harmonic transition-state theory on r2SCAN+rVV10//rev-vdW-DF2 predicts that dissociation of adsorbed N2H4 into 2 adsorbed NH2 on Ru(0001) at a F precoverage of 11.8 nm⁻² (1.02 nm² cell) (remark: the same calculation in rev-vdW-DF2 missed its lab check on clean surfaces' barriers; any barrier to entering the layer is left out) has a log10 of the reactive sticking probability at 300 °C, assuming no blocking by the layer of 0.0.
TASK on r2SCAN geometries predicts that α-Ga2O3 (R-3c) containing 2.6×10²¹ cm⁻³ substitutional F on O sites (4.17% site fraction) (periodic array of neutral dopants, at the undoped r2SCAN lattice, no spin-orbit coupling) (remark: the same calculation in HSE06 missed its lab check) has a theoretical bandgap shift of the undoped host with the same number of added electrons and a uniform compensating background of -0.072 eV, an optical effective mass for the same electron doping modelled by a uniform neutralising background instead of dopants of 0.537 m_e and an intraband plasma frequency of the pure host at equal electron doping with a homogeneous neutralizing background of 2.58 eV.
HSE06 ΔSCF on r2SCAN+rVV10 geometries predicts that a surface O atom (bonded to 3 Al; accepting an H bond from O; 2.4 Å below the adsorbate-free surface's top heavy atom) beside intact adsorbed pyridine on hydroxyl-terminated alpha-Al2O3(0001) with 5.1 terminal and 5.1 bridging OH groups per square nanometer (coverage 0.73 per nm²) (remark: a bond of the surface opens) has a BE(O 1s) relative to E_vac of the surface prior to adsorption (single-line experimental calibration) of 536.43 eV and an O 1s BE shift from the substrate signal of -0.06 eV.
hybrid DFT (HSE06) gives the nitrogen–vacancy centre (V_{C}–N_{C}) in diamond (carbon) (charge 0, spin 1/2, about Cs symmetry, nucleus: N with 3 C at 1.47 to 1.48 Å, part of the defect, 2.74 Å from the atom with the most spin) (remark: may be spin-contaminated) a nitrogen-14 hyperfine interaction tensor eigenvalue closest to zero of 4.81 MHz, an intermediate-magnitude principal value of the ¹⁴N hyperfine tensor of 5.87 MHz, an A(¹⁴N) principal value (largest in magnitude) of 10.1 MHz and a core-polarization contribution to the ¹⁴N isotropic hyperfine coupling constant of -1.05 MHz.
RPBE//rev-vdW-DF2 predicts that the cleavage of adsorbed SiHOC(CF3)(CHC(CF3)(O)) into surface-bound hexafluoroacetylacetonate and SiH on the (100) face of rhodium (hfac: hexafluoroacetylacetonate) has a reaction barrier measured from the adsorbed reactant of 0.22 eV.
r2SCAN+rVV10 predicts that (Al, Cl)-codoped ZrO2 in the antipolar Pbca structure (3.12% cation and 1.56% anion substitution, respectively) (stress-free, one quasi-random Zr31AlO63Cl cell) has an ECN(Cl) of 2.6 and a mean bond length around Cl of 2.463 Å.
r2SCAN+rVV10 gives free-standing 2H-MoTe2 ML with Mn at one Mo site and an H atom adsorbed beside it a thermodynamically stable charge state with the Fermi level at mid-gap of 0.00 e.
r2SCAN + transition-state theory with a kT/h prefactor gives a Si dangling bond (backed by three Si, a centre of the Pb family) near the interface of SiO2 on Si0.75Ge0.25(110) strained to Si (0.9 Å into the Si0.75Ge0.25 from interface 1, total charge -1, reaction: Si-H + H in a bond of the channel → bare Si + H2) (remark: one path at one site in one model; the bonds that change differ from those named; the same calculation in HSE06 missed its lab check) a log10(kf/s⁻¹) with zero-point energy correction at 125 °C of 6.0, a log10(kf/s⁻¹) with zero-point energy correction at 400 °C of 9.0, a log10(k_rev/s⁻¹) with zero-point energy correction at 125 °C of 2.5 and a log10(k_rev/s⁻¹) with zero-point energy correction at 400 °C of 7.0.
DFT (r2SCAN) predicts that vacancy-mediated migration of Zn in molybdenum hemicarbide (Mo2C) [Pbcn] (on Mo's site, paired with a vacancy of Mo, axes a < c < b) (remark: not checked against measurements; activation energies built on it missed their lab check) has a migration barrier Em (∥ [001]) of 2.70 eV, an upper bound on the 3D migration barrier of 2.76 eV and a peak energy of the highest impurity–vacancy exchange step, measured from the most strongly bound impurity–vacancy pair of 2.63 eV.
LAK on r2SCAN geometries gives an In atom (bonded to 6 O; 4.00 Å from the defect) at an O vacancy holding two H (charge 0; as two H on metals; the missing O was bonded to 3 In and 1 Zn; nearest metals In at 1.7 Å, Zn at 2.3 Å, In at 2.4 Å, In at 2.7 Å and In at 3.6 Å) in amorphous In-Zn mixed oxide with a molar In-to-Zn ratio of 1:3 (remark: such values missed their lab check, which had only other elements; a learned potential made the glass) a quadrupole coupling constant C_Q of ¹¹⁵In of 91 MHz.
PBEsol on r2SCAN+rVV10 geometries gives the Ti-site Fe dopant–oxygen vacancy complex at the 180° (100) domain wall in tetragonal BaTiO3 (with a and b clamped to SrTiO3, charge +1, defect at (0.5, 0.5, 0.5) and (0.5, 0, 0.5) of the non-polar parent's cell, one defect per 65 Å² of wall, wall moving held flat) (remark: not checked against measurements; sensitive to the k-mesh; uncorrected for its images' field, which can attract the wall) an activation energy for the domain wall to step through the defect (easier direction) of 0.209 eV, an energy barrier for the domain wall to step through the defect in the harder direction of 0.209 eV, an overall energy barrier for the domain wall to pass the defect, easier direction of 0.313 eV and an overall barrier to wall passage through the defect, higher-barrier direction of 0.314 eV.
DFT (r2SCAN) predicts that an H atom (neighbours Ga at 1.68 Å (which has 3 O), Zn at 1.75 Å (3 O); nearest O at 2.78 and 2.83 Å) at an O vacancy holding one H (charge 0; as H on metal; the missing O was bonded to 1 Ga and 2 Zn; nearest metals Ga at 1.9 Å, Zn at 2.0 Å, Zn at 2.3 Å, In at 2.8 Å and Zn at 3.5 Å) in amorphous In-Ga-Zn oxide (In:Ga:Zn = 1:1:4) (remark: not checked against measurements; a learned potential made the glass; it may ionize in a larger cell; this form is never the stable one in HSE06) has a one-third of the trace of the ¹H hyperfine tensor of 54.1 MHz, a smallest-magnitude principal value of the ¹H hyperfine tensor of 51.3 MHz, a middle eigenvalue of the ¹H hyperfine matrix (ordered by magnitude) of 51.7 MHz and a principal ¹H hyperfine coupling constant of greatest magnitude of 59.2 MHz.
r2SCAN+rVV10 predicts that Pca2₁ ZrO2 with 6.25% La on cation sites, compensated by vacancies on 1.56% of O sites ((001) film at -2% biaxial strain, one quasi-random Zr30La2O63 cell, uniform polarization reversal with oxygen crossing the cation planes, through Pbcm) (remark: not checked against measurements) has a polarization switching barrier of 115.6 meV per formula unit, an end-point energy difference of the switching path (final minus initial) at fixed dopant arrangement of 4.9 meV per formula unit and a spontaneous polarization Ps (half the switched charge along c) of 63.5 μC/cm².
DFT (r2SCAN) predicts that a Ga atom (bonded to 4 O; 3.53 Å from the defect) at an O vacancy with one H 2.2 Å away (charge -1; as H on metal; the missing O was bonded to 1 Ga and 3 Zn; the metals nearest to the vacant site are Zn at 1.5 Å, Zn at 1.9 Å, Zn at 2.1 Å, Ga at 2.3 Å and Ga at 3.4 Å) in amorphous Ga-Zn mixed oxide with a molar Ga-to-Zn ratio of 1:1 (remark: such values missed their lab check; a learned potential made the glass; the structure isn't a minimum in HSE06; metals trap two of the electrons) has a C_Q (e²qQ/h) of ⁷¹Ga of 10.5 MHz and an EFG asymmetry parameter η of 0.86.
r2SCAN ΔSCF on r2SCAN+rVV10 geometries gives a surface O atom (bonded to 2 Sn, and to Si of the adsorbate; level with the adsorbate-free surface's top heavy atom) beside reacted SiMe3Cl (split into C3H9Si (on O) and Cl (on Sn)) on bare SnO2 rutile (110) surface (coverage 0.78 per nm²) (remark: its lab check passed, but had no case like this; other products may be lower) a BE(O 1s) relative to E_vac of the surface prior to adsorption (single-line experimental calibration) of 537.46 eV, an O 1s BE shift from the substrate signal of 0.52 eV, an initial-state contribution to the substrate-referenced oxygen 1s binding-energy shift of 0.12 eV and a relaxation contribution to the O 1s chemical shift with respect to the substrate peak of 0.40 eV.
r2SCAN+rVV10 predicts that a shorted capacitor of polar (Pca21) Hf0.5Zr0.5O2 (001) between Mo(110) electrodes (8 cation planes thick, ordered alloy, bcc Mo strained to fit the film, single domain, polarization counted from cubic fluorite, with In in place of all the outermost cations and 1/2 O removed for each outermost cation at its top interface, polarized away from the top interface) (remark: not checked against measurements; an interface reacted) has a change in electron barrier height at the top interface relative to the stoichiometric interface of 1.75 eV.
rev-vdW-DF2 predicts that OH on S's site in free-standing monolayer SnS (puckered) (remark: not checked against measurements) has a formation energy when neutral (from O2 gas, H2 gas and α-S) of -0.76 eV.
PBEsol ΔSCF on r2SCAN+rVV10 geometries gives a surface Ti atom (bonded to 5 O, and to N of the adsorbate; 1.6 Å below the adsorbate-free surface's top heavy atom; one of 2 alike) beside intact adsorbed N2H4 on surface-hydroxylated anatase TiO2(001) (4.7 OH_t/nm²) (coverage 0.78 per nm²) (remark: the real surface's full reconstruction is left out; less sure for a transition metal in a compound) a Ti 2p3/2 BE shift from the substrate signal of -0.07 eV.
DFT (r2SCAN) predicts that vacancy-mediated migration of Ti in niobium trialuminide (NbAl3) [I4/mmm] (on Al's site, paired with a vacancy of Al) (remark: not checked against measurements; an upper bound; activation energies built on it missed their lab check) has an in-plane migration barrier, (001) plane of 1.43 eV, an upper bound on the 3D migration barrier of 1.66 eV and a peak energy of the highest impurity–vacancy exchange step, measured from the most strongly bound impurity–vacancy pair of 0.92 eV.
optB88-vdW on rev-vdW-DF2 geometries predicts that an ordered monolayer of the carboxylic acid C13H26O2 (R-COOH → RCOO* + H*, R = dodecyl, H* on a surface anion) on unpassivated (010) face of β-Ga2O3 (2.91 molecules per nm², 2 per cell) (remark: not checked against measurements; the uncoated surface has a lower, rebuilt form) has an energy change per molecule on reaction of the gas with the uncoated surface (negative if energy is released) of -3.91 eV.
a mean-field microkinetic model on rev-vdW-DF2 (worse than guessing on published processes) predicts that thermal ALD of Ir on Ir(211) from Ir(MeCp)(chd), then HCOOH (doses: 10 Pa for 2 s then 100 Pa for 10 s, with 5 s purges, chd: 1,3-cyclohexadiene) (remark: this model missed its lab check; every site acts as a step edge in the model; the precursor already loosens a ligand as it lands; the model has no sink for the precursor's carbon, so any that stays limits growth; by-products leave only because the model's crowding weakens their binding; self-limited growth, with solid C favoured; not yet steady; growth that counts as self-limited may still rise with the dose) has a net growth per cycle of iridium at a deposition temperature of 200 °C of 0.88 atoms/nm².
DFT (r2SCAN) gives an O atom (bonded to 1 In, 1 Ga and 2 Zn; 2.92 Å from the defect) at interstitial H (charge -1; as H on metal; nearest metals Zn at 1.7 Å, Zn at 1.8 Å, Ga at 3.1 Å, Zn at 3.1 Å and Ga at 3.2 Å) in amorphous In-Ga-Zn-O (In:Ga:Zn = 3:2:1) (remark: such values missed their lab check; a learned potential made the glass; usually not the lowest form at this charge) a ¹⁷O quadrupolar coupling constant C_Q of 1.64 MHz and an EFG asymmetry parameter η of 0.60.
DFT (r2SCAN) predicts that a Si dangling bond (backed by three Si) near the interface of HfSiO4 on Si(001) (0.5 Å into the Si from interface 2, the lower (001) face of Si against HfSiO4, total charge -1, reaction: Si-H + H in a bond of the channel → bare Si + H2) (remark: one path at one site in one model; the bonds that change differ from those named; the same calculation in HSE06 missed its lab check) has an energy of the initial state relative to the neutral dangling bond alone, H2 in the gas and an electron at the conduction edge of Si of -0.25 eV, an energy of the transition state relative to the neutral dangling bond alone, H2 in the gas and an electron at the conduction edge of Si of 0.96 eV and an energy of the final state relative to the neutral dangling bond alone, H2 in the gas and an electron at the conduction edge of Si of 0.03 eV.
PBEsol ΔSCF on r2SCAN+rVV10 geometries predicts that an O atom (bonded to C, and to 2 Mo of the surface) of intact adsorbed COS on Mo(110) (clean surface) (coverage 0.89 per nm²) (remark: its lab check passed, but had no case like this; partly dissociated, with a bond stretched by over 18%; at best metastable, as a reacted form is lower) has a BE(O 1s) relative to the Fermi edge with single-line experimental calibration of 531.42 eV.
hybrid DFT (HSE06) gives a Sc–Ga defect pair (Sc_{Si}–Ga_{Si}) in 4H-carborundum (4H polytype, charge -1, spin 1/2, on the hexagonal site of Si and the quasi-cubic site of Si, about Cs symmetry, nucleus: Si with 4 C at 1.87 to 1.89 Å, 4.51 Å from the atom with the most spin, mean of 2 alike) (remark: the isotropic part lacks core polarization) an isotropic HFCC of ²⁹Si of -4.26 MHz and an axial component b of the ²⁹Si hyperfine tensor (A∥ = a + 2b) of -1.97 MHz.
PBE0-D3(BJ)/SMD//B3LYP-D4 predicts that the oxidation of the Al–N bond in the AlN cluster model AlCl2(H2O)-NH2 by H2O2 in aqueous solution (3 further explicit waters, etchant at 1 mol/L, multistep oxidation) (remark: this method missed its lab check; the change with temperature is unreliable; B3LYP-D4 and ωB97M-V disagree, so the saddle may be misplaced; the metal has fewer neighbors than in many solids, so may react far more easily than its film; the metal may hold too few waters; ωB97M-V's barriers on metals are below measured ones) has a decadic logarithm of the Eyring–Polanyi rate per bond in s⁻¹ at 80 °C with etchant at 1 mol dm⁻³ of -10.6.
ωB97M-V/C-PCM//B3LYP-D4 gives the aqueous cleavage of the Si-Si bond of SiF2-Si on an edge of a ten-atom cage cut from silicon and capped with H, as on a (100) face (a cluster model of silicon) by water (helped by NH3) (3 further explicit waters, etchant at 1 mol/L, associative path) (remark: this method missed its lab check) a Δ‡G at 25 °C (greatest increase from the reactants or any preceding local minimum) of 33.9 kJ/mol and a decadic logarithm of the Eyring–Polanyi rate per bond in s⁻¹ at 25 °C with etchant at 1 mol dm⁻³ of 6.8.
HSE06 on r2SCAN geometries predicts that a Ga atom (neighbours O at 1.84, 1.93, 1.96 and 1.98 Å; H at 1.71 Å; nearest metal Ga at 2.66 Å; 1.71 Å from the defect) at interstitial H (charge -1; as H on metal; nearest metals Ga at 1.7 Å, Ga at 1.8 Å, Ga at 2.7 Å, Ga at 3.2 Å and Ga at 3.2 Å) in amorphous In-Ga mixed oxide with a molar In-to-Ga ratio of 1:5 (remark: such values missed their lab check; a learned potential made the glass; usually not the lowest form at this charge) has a C_Q (e²qQ/h) of ⁷¹Ga of -26.0 MHz and an EFG asymmetry parameter η of 0.88.
PBEsol ΔSCF on r2SCAN+rVV10 geometries predicts that a C atom (in C3H5O2; bonded to 2 O and C) of reacted EtCOOH (split into C3H5O2 (on Zr) and H (on O)) on bare monoclinic ZrO2(-111) (coverage 0.75 per nm²) (remark: its lab check passed, but had no case like this; other products may be lower; less sure, as electrons probably drifted into a level that the hole pulls down) has a BE(C 1s) relative to E_vac of the surface prior to adsorption (single-line experimental calibration) of 293.48 eV.
RPBE predicts that osmium (Os) [P63/mmc] (in tension along [10-10], other stresses relaxed) (remark: past the first instability in r2SCAN) has a true tensile stress σ at ε = 15% of 47.4 GPa, a true tensile stress σ at ε = 16.2% of 47.6 GPa, a true tensile stress σ at ε = 17.5% of 47.4 GPa and a true tensile stress σ at ε = 20% of 45.8 GPa.
optB88-vdW//rev-vdW-DF2 gives the reaction Ni(tmeda)Cl* + AlH(CH3)2Cl* → Ni(tmeda)(CH3)Cl* + AlH(CH3)Cl* on Al-terminated Ni2Al3(10-11) (tmeda: tetramethylethylenediamine) (remark: this method puts whole depositions too far uphill; a bond is so stretched that an adsorbate may be little more than its pieces) a reaction energy with each species adsorbed separately of 0.30 eV.
LAK on r2SCAN geometries gives a Zn atom (bonded to 4 O; 3.98 Å from the defect) at interstitial H (charge -1; as a hydroxyl; nearest metals Ga at 2.4 Å, Zn at 2.5 Å, Ga at 2.7 Å, Zn at 2.8 Å and Ga at 2.9 Å) in amorphous Ga-Zn mixed oxide with a molar Ga-to-Zn ratio of 2:1 (remark: such values missed their lab check; a learned potential made the glass; metals trap two of the electrons; includes a lasting rearrangement of the glass; the sign means little, as η is near 1) a ⁶⁷Zn NMR quadrupolar coupling parameter C_Q of -15.4 MHz.